* FePd2Pt9 (P4/mmm): r²SCAN maximum local spin magnetic moment μ_spin within a sphere 3.57 Bohr magnetons
* β-sodium monouranate (#61): r²SCAN electron density-of-states effective mass 36 mₑ, effective DOS Nc (T = 300 K) 5.3e+21 per cm³, energy separation between the two lowest conduction bands 0.00 eV, hole effective mass 3.4 mₑ, valence band DOS mass 5.0 mₑ, effective valence band density of states (300 K) 2.8e+20 per cm³
* Mn2CrO4 (#15): HSE size of the largest magnetic moment inside any manganese atomic sphere 4.03 Bohr magnetons, size of the largest magnetic moment inside any chromium atomic sphere 2.46 Bohr magnetons
* TlEuMo2O8 (#60): r2SCAN shifted to the HSE06 gap refractive index along the a axis at 589 nm 2.05, nb(589 nm) 2.06, refractive index n in the crystallographic c direction at λ = 589 nm 2.06
* magnesium boron nitride (Mg3BN3) (#123): r²SCAN effective mass of electrons 0.32 mₑ
* NbNi4B2 (Cmmm): r²SCAN B quadrupolar coupling magnitude 0.284 MHz, highest nuclear quadrupole resonance frequency of boron 0.142 MHz
* NaCu4Sb2 (#166): r²SCAN ε″ (interband, 0.5 eV) 8.4, ε″ (interband, 0.75 eV) 7.9, ε″ (interband, 1 eV) 6.8, ε″ (interband, 1.25 eV) 4.4, ε″ (interband, 1.5 eV) 7.9, ε″ (interband, 2 eV) 12
* La2Rh6SnB (R-3m): r²SCAN width of the photon-energy range with hyperbolic dispersion 0.00 eV, mean interband ε″ (800–2500 nm) 46
* Sr2EuCu2RuO8 (#123): r²SCAN ratio of bulk to shear moduli (K/G) 2.02, longitudinal sound velocity 6.08 km/s, transverse elastic wave velocity vt 3.32 km/s, Debye sound velocity vD 3.71 km/s, Debye temperature (ΘD) 479 K, minimum phonon thermal conductivity 1.3 W m-1 K-1
* Tutton salt Rb2Cu(SO4)2·6H2O: r2SCAN+U energy separation between the spin-up and spin-down valence band maxima 0.24 eV, opposite-spin conduction band edge above the CBM 2.70 eV
* PbMnCr2O8 (#12): r2SCAN+U magnetic moment 0.00 Bohr magnetons per atom
* C18H17N3OS (#2): r2SCAN+SOC energy separation of the spin-split valence bands 0.00 meV, k-linear spin-splitting coefficient of the valence band 0.00 eV Å, conduction-band spin splitting 0.00 meV, SOC-induced spin-splitting parameter α (conduction band) 0.00 eV Å
* C11H12Cl2 (#2): r2SCAN+rVV10 hole effective mass along a direction 13° from [1−1−1] 1.5 mₑ, hole effective mass along a direction 9° from [11−1] 3.4 mₑ, mh* (24° from a) 26 mₑ
* AgSc5Te8 (#216): r2SCAN+rVV10 mean Bader basin volume V_Bader of Ag 25.0 Å3, mean Bader basin volume V_Bader of Sc 12.4 Å3, mean Bader basin volume V_Bader of Te 44.1 Å3
* SrCo2GeAs (#107): r²SCAN occupation n_4s per As atom 1.7, occupied As 4s band center relative to the Fermi level -11.90 eV, occupation n_4p per As atom 4.0, occupied As 4p band center relative to the Fermi level -4.10 eV
* SrSnIrO6 (#163): r²SCAN shear modulus 42.6 GPa, elastic modulus 112 GPa, negative ratio of transverse to axial strain 0.31, crystallographic density Dx 6.29 g/cc, inverse volume compressibility 86.7 GPa, universal anisotropy factor AU 0.96
* C24H26CuO4 (#2): HSE size of the largest magnetic moment inside any copper atomic sphere 0.72 Bohr magnetons
* V2CrNiIr2Al2 (P-4m2): r²SCAN average volume per atom 13.1 Å3/atom
* La3MgZn (#63): r²SCAN ρλ figure of merit along the worst transport axis 162 ×10⁻¹⁶ Ω m²
* Sr4MnTi3O12 (#229): r2SCAN+U shifted to the HSE06 gap long-wavelength index of refraction 2.26, optical dielectric constant 5.12, index of refraction at 589 nm 2.36, Abbe number Vd 16, direct optical absorption onset E_onset at 1 μm⁻¹ 3.50 eV, computed absorption edge offset above Eg 0.45 eV
* ScZrCo2 (#123): r²SCAN occupation n_3d per Sc atom 2.0, occupied Sc 3d band center relative to the Fermi level -1.93 eV, occupation n_4d per Zr atom 3.2, occupied Zr 4d band center relative to the Fermi level -2.30 eV, occupation n_3d per Co atom 7.8, occupied Co 3d band center relative to the Fermi level -2.06 eV
* Li4Y3PaSe8 (#166): r²SCAN first-neighbor distance r(Li–Se) 2.82 Å, first-neighbor distance r(Y–Se) 2.87 Å, first-neighbor distance r(Pa–Se) 2.90 Å
* Mg3CrPt12 (#123): r²SCAN chromium 3d density of states at the Fermi energy per eV per chromium atom 1.34, platinum 5d density of states at the Fermi energy per eV per platinum atom 0.89
* Fe8Co (#139): r²SCAN ħω_p 5.69 eV, Fermi-surface rms average of vF 4.40 ×10⁵ m/s, λ × ρ0 9.06 ×10⁻¹⁶ Ω m², minimum plasma frequency 5.60 eV, maximum plasma energy ħω_p 5.87 eV, ρ0λ along the best axis 7.03 ×10⁻¹⁶ Ω m²
* Ge2AsTe6 (#15): HSE computed bandgap energy 0.00 eV
* B2 MgAg: r²SCAN elastic constant C11 89.8 GPa, elastic constant C12 61.3 GPa, elastic constant C44 54.5 GPa [experiment: C11 = 84 GPa (B2, single crystal, 298 K), C12 = 59.3 GPa (beta', single crystal, 77 K), C44 = 47.55 GPa (beta', single crystal, 300 K)]
* Fr3Sn2Br7 (#139): HSE computed lowest direct bandgap 1.32 eV, computed band gap with SOC 1.09 eV, computed spin-orbit-corrected direct band-gap energy 1.09 eV
* CrRh3Pt2 (#65): r²SCAN electric field gradient Vzz at Cr -0.78 ×10²¹ V/m², EFG asymmetry parameter η at the Cr site 0.52, Cr quadrupolar coupling magnitude 2.84 MHz, highest nuclear quadrupole resonance frequency of chromium 1.49 MHz
* Na2ZnPo2 (#72): r2SCAN+rVV10 shifted to the HSE06 gap refractive index along the a axis at 589 nm 3.12, nb(589 nm) 3.20, refractive index n in the crystallographic c direction at λ = 589 nm 3.30
* Pd5Te (#12): r²SCAN reflectance at 450 nm 52 %, reflectance at 550 nm 56 %, reflectance at 633 nm 62 %, reflectance at 650 nm 62 %
* Y8IrGe3Te4 (#166): r2SCAN+rVV10 mean Bader basin volume V_Bader of Y 16.4 Å3, mean Bader basin volume V_Bader of Ir 35.5 Å3, mean Bader basin volume V_Bader of Ge 35.2 Å3, mean Bader basin volume V_Bader of Te 40.5 Å3
* Co2Sn3S3 (#148): r²SCAN formation enthalpy -0.40 eV/atom